IrAl [Pm-3m, no. 221], on the lattice of NiAl by GGA-PBE -> near-Fermi-level density of states (DOS, window half-width ≈ 0.2 eV) 0.196 states/eV per atom, ⟨vF⟩ 5.526 10⁵ m/s
In3GaSb2P2 [Cmm2, no. 35], at 2 GPa by GGA-PBEsol -> mean atomic volume 27.3 A^3/atom
W3MoTe8 [Pmm2, no. 25] by GGA-PBE (remark: doubtful) -> average electron effective mass 0.41 m₀
CuCo2Ge2 [Pmma, no. 51], -0.8% biaxial strain in the (100) plane by GGA-PBE -> near-Fermi-level density of states (DOS, window half-width ≈ 0.2 eV) 0.581 states/eV per atom, spin polarisation near the Fermi level -10.99 %, maximum spin magnetic moment on a single atom 0.372 Bohr magnetons, energy relative to the unstrained structure 1.664 meV atom⁻¹, average in-plane stress (σxx + σyy)/2 (tensile > 0) -2.558 GPa
In7N2P3As2 [Cm, no. 8], -1.5% biaxial strain in the (010) plane by GGA-PBEsol -> mean atomic volume 22.2 A^3/atom
Sr2TiTaO6 [P4/mmm, no. 123] by optB88-vdW -> near-Fermi-level density of states (DOS, window half-width ≈ 0.2 eV) 0.216 states/eV per atom
Al4HfZrC5 [R3m, no. 160] by rSCAN (remark: doubtful: it includes the strain energy of another functional's geometry) -> ΔEf -0.60 eV atom⁻¹
B11 ZrAg by MACE-MPA-0 (machine-learned potential) (remark: doubtful: it relaxed to a cell whose proportions differ from the given one's by over 8%) -> ΔEf -0.12 eV atom⁻¹
Pb4Cd4S7Se [Cm, no. 8], +2.4% uniaxial strain along [001] by GGA-PBEsol -> lattice constant a 16.66 Å, b-axis lattice constant 8.719 Å, c-axis length 6.310 Å, mass per unit volume 5.733 g/cm³, mean distance to the closest neighbouring atom 2.612 Å, shortest Pb–X distance (X in the first shell) 2.774 Å
WMoTe4 [P21/m, no. 11], +0.8% biaxial strain in the (001) plane by PBE+D3(BJ) -> largest Mo–ligand distance in the first coordination shell 2.896 Å, ε⊥ (normal to the (001) plane) -0.807 %
Ruddlesden–Popper Sr3Ti2O7 [I4/mmm] by LAK -> average electron effective mass 0.69 m₀
Zn4S3Se [Pm, no. 6] by GGA-PBEsol -> mean atomic volume 20.0 A^3/atom
ScZnAlO4 [R3m], +1.5% biaxial strain in the (0001) plane by DFT-LDA -> average electron effective mass 0.41 m₀
Cs4BiNbI12 [R-3m, no. 166] by GGA-PBEsol (remark: doubtful) -> average electron effective mass 2.03 m₀
SrPbF4 [R-3m, no. 166], -2% biaxial strain in the (0001) plane by MACE-MPA-0 (machine-learned potential) -> energy relative to the unstrained structure 4.498 meV atom⁻¹, average in-plane stress (σxx + σyy)/2 (tensile > 0) -2.108 GPa
Pb2HfTiO6 [P4/mmm, no. 123] by GGA-PBE -> mean atomic volume 13.5 A^3/atom